Calculated properties

At the rev-vdW-DF2 level, the reaction MoBr* + H* → Mo* + HBr* on Mo(110) (remark: this method missed its lab check; only an estimate, as no saddle converged; the top lies below the separated reactants or products) shows an activation barrier with respect to the separately adsorbed reactants of 1.78 eV.
According to optB88-vdW//rev-vdW-DF2, the reaction Ru(EtCp)(dmpd)* + O* → Ru(CH3C(CH)CHC(CH2)CH3)(EtCp)* + OH* on Ru(10-15) (dmpd: 2,4-dimethylpentadienyl) (remark: the same calculation in rev-vdW-DF2 missed its lab check; a lower minimum lies just before the saddle) has an activation barrier with respect to the separately adsorbed reactants of 0.39 eV.